Q: What does r²SCAN give for C7RuW6 [P-6, No. 174] (remark: the crystal is unstable)?
A: The reaction exothermicity with solid nickel is 0.03 eV per Ni atom.

Task: estimate the HSE06 + spin-orbit coupling result for the interface of InAsSb (Sb fraction 0.0625) with InGaSb (In fraction 0.4375), strained to InAs (110).
Answer: CBO (second layer relative to the first layer) 0.848 eV and calculated Eg(first layer) 0.221 eV

Q: What does r2SCAN+rVV10 give for Pb(111) on ZrO2(−111) (baddeleyite structure) (remark: this method failed a lab check: a work of adhesion's change between two substrates)?
A: The reversible work per unit area to separate the interface into two free surfaces is 0.470 J m⁻², the work of adhesion (lesser of the work of separation and twice the metal surface energy) is 0.469 J m⁻² and the contact angle θ is 89.6 degrees.

Task: estimate the r2SCAN+rVV10 result for P63/mmc InGaO3(0001) covered by P42/mnm MgF2(110).
Answer: work per unit area to separate the interface into two free surfaces 0.485 J m⁻², d_min (film–substrate) 1.96 Å and interface dipole Δ 1.53 eV

Q: What does r2SCAN+rVV10 give for P-43m Cu3NbS4(100) covered by Fm-3m KH(100)?
A: The d_min (film–substrate) is 1.53 Å.

Task: estimate the r2SCAN+rVV10 result for P63/mmc CuAlO2(10-10) covered by C2/m Al2O3(100).
Answer: work per unit area to separate the interface into two free surfaces 0.825 J m⁻², d_min (film–substrate) 1.87 Å and interface dipole Δ 0.0239 eV

Task: estimate the r2SCAN+rVV10 with HSE06 band edges result for C2/m Nb6C5(11-1) on Fm-3m SrS(100) (remark: this method failed a lab check: a barrier's change between two metals on one substrate).
Answer: n-type Schottky barrier 0.146 eV and p-type Schottky barrier 3.27 eV

Task: estimate the r2SCAN+rVV10 with HSE06 band edges result for Fm-3m LiCl(100) on I4/mcm KInTe2(100), fit 2.
Answer: VBO (film relative to the substrate) -2.32 eV and CBO (film relative to the substrate) 3.97 eV

Q: What does r2SCAN+rVV10 give for I-42d CdSiAs2(101) covered by Fm-3m Au(110)?
A: The d_min (film–substrate) is 2.32 Å and the interface dipole Δ is 0.377 eV.

Q: What does r2SCAN+rVV10 give for F-43m GaAs(100) covered by I-42d ZnGeAs2(100), fit 2?
A: The work per unit area to separate the interface into two free surfaces is 2.08 J m⁻², the d_min (film–substrate) is 2.42 Å and the interface dipole Δ is -0.174 eV.

Q: What does r2SCAN+rVV10 with HSE06 band edges give for I-42d AgGaSe2(103) with an I-42d AgGaS2(103) overlayer?
A: The VBO (film relative to the substrate) is -0.456 eV and the CBO (film relative to the substrate) is 0.426 eV.

Q: What does r2SCAN+rVV10 with HSE06 band edges give for P41212 SiO2(101) on R-3c Ga2O3(0001)?
A: The VBO (film relative to the substrate) is 0.352 eV and the CBO (film relative to the substrate) is 3.27 eV.
When the interface of Ga2O3 with SiO2 (amorphous) is measured, the valence band offset is 1 eV (Ga2O3's edge is the higher, film, PECVD SiO2). When the interface of SiO2 with Ga2O3 (β) is measured, the conduction band offset is 3.1 eV (SiO2's edge is the higher, (010) face, SiO2 by plasma CVD).

Task: estimate the r²SCAN result for the interface between Sr3Pt and ZrO2 (remark: a learned potential made the glass; this method failed a lab check: effective work function on HfO₂).
Answer: EWF 3.56 eV

Q: What does r2SCAN+rVV10 give for Pnma Sb2Se3(100) covered by P4/nmm LaOCl(001), fit 2?
A: The work per unit area to separate the interface into two free surfaces is 0.176 J m⁻², the d_min (film–substrate) is 3.23 Å and the interface dipole Δ is 0.167 eV.

Task: estimate the HSE06 + spin-orbit coupling result for Si0.25Ge0.6875Sn0.0625/Si0.90625Ge0.09375 on Si0.5Ge0.5(001).
Answer: CBO (second layer relative to the first layer) -0.459 eV, VBO (first layer relative to the second layer) 0.648 eV, calculated Eg(first layer) 0.631 eV and calculated Eg(second layer) 0.819 eV

Task: estimate the r2SCAN+rVV10 with HSE06 band edges result for monolayer SnS2 on AuIn2(111) (remark: this method failed a lab check: a barrier's change between two contacts, against spectra).
Answer: n-type Schottky barrier 0.206 eV and p-type Schottky barrier 2.26 eV

Task: estimate the r2SCAN+rVV10 with HSE06 band edges result for R-3m CdCl2(0001) on Fm-3m Na2Te(111).
Answer: VBO (film relative to the substrate) -4.38 eV and CBO (film relative to the substrate) -2.24 eV

Task: estimate the r2SCAN+rVV10 with HSE06 band edges result for a Fm-3m PrH2(111)/Fm-3m CaO(100) Schottky contact (remark: this method failed a lab check: a barrier's change between two metals on one substrate; 4f levels left out).
Answer: n-type Schottky barrier 1.68 eV and p-type Schottky barrier 3.63 eV

Q: What does r2SCAN+rVV10 give for Cmc21 Zn2PN3(100) covered by P3121 AlPO4(10-10)?
A: The work per unit area to separate the interface into two free surfaces is 0.356 J m⁻², the d_min (film–substrate) is 2.02 Å and the interface dipole Δ is -0.182 eV.

Q: What does r²SCAN give for the interface between Sr3Ir and HfO2 (remark: a learned potential made the glass)?
A: The vacuum work function of the separated metal slab is 2.58 eV.

Q: What does HSE06 + spin-orbit coupling give for the interface of ZnSeTe (Te fraction 0.5) with ZnSe, strained to GaAs (001)?
A: The CBO (second layer relative to the first layer) is -0.347 eV, the VBO (first layer relative to the second layer) is 0.750 eV, the calculated Eg(first layer) is 1.92 eV and the calculated Eg(second layer) is 2.32 eV.

Task: estimate the r2SCAN+rVV10 with HSE06 band edges result for a P42/nmc Nb4O5(201)/F-43m BeS(111)B Schottky contact, fit 2 (remark: this method failed a lab check: a barrier's change between two metals on one substrate).
Answer: n-type Schottky barrier 1.28 eV and p-type Schottky barrier 2.80 eV

Task: estimate the G0W0 with spin-orbit coupling result for O9Sb2Zn4 [P-3c1, No. 165].
Answer: calculated energy gap 3.4 eV

Q: What does r2SCAN+rVV10 give for Pnma Ni2Ge(100) covered by Cmcm ZrSi2(010)?
A: The work per unit area to separate the interface into two free surfaces is 3.95 J m⁻², the d_min (film–substrate) is 2.26 Å and the contact potential difference Φ(film) − Φ(substrate) is -1.39 eV.